crystal	space group	theory	reflectance (450 nm) [%]	reflectance (550 nm) [%]	reflectance (633 nm) [%]	reflectance (650 nm) [%]
Ag6 Ga2 Mg1	C2/m	DFT (r2SCAN)	67	71	74	75
OsB2	P63/mmc	DFT (r2SCAN)	49	47	42	41
N4 Sc4 Zr1	I4/m	DFT (r2SCAN)	19	27	43	44
B2 Ge1 Ru5 Y2	P4/mbm	DFT (r2SCAN)	42	41	44	45
Cu1 Fe2 Pt1	I4/mmm	DFT (r2SCAN)	51	62	64	64
Ag2 Zn4 Zr3	P-3m1	DFT (r2SCAN)	52	52	54	54
Al1 Pd1 Y4 Zn2	R-3m	DFT (r2SCAN)	48	47	49	49
Ca3 Ga1 Mg1	Cmcm	DFT (r2SCAN)	51	56	63	65